| Formula | System | Method | Length of the breaking Cr–Cl bond [Å] | Mayer bond order (MBO) of the Cr–Cl bond being broken | Scissile Si–Si bond length [Å] | Mayer bond order for the silicon–silicon bond being cleaved | r(Cr–Si) for the bond being formed [Å] | Mayer's bond order for the nascent chromium-silicon bond |
|---|---|---|---|---|---|---|---|---|
| activated complex of the gas-phase reaction in which Si2Cl6 silylates CrO2Cl2 to yield CrO2(SiCl3)Cl and SiCl4 | singlet pathway | ωB97X-D3(BJ) | 2.29 | 0.72 | 2.73 | 0.40 | 2.85 | 0.39 |